When a regular Si-N bond near the interface of Si3N4 on the polar faces of Al0.25Ga0.75N (1.1 Å into the amorphous Si3N4 from interface 2, the N face, (000-1), of Al0.25Ga0.75N against Si3N4, total charge 0, reaction: among the atoms of Si-N + a free H atom, a step that forms N-H) is calculated with HISS (remark: one path at one site in one model; a more direct path may be much lower; an end point may not be fully relaxed; more than one step, with one saddle converged; not checked against measurements), the saddle-point energy relative to the neutral site and a free H atom is -0.11 eV.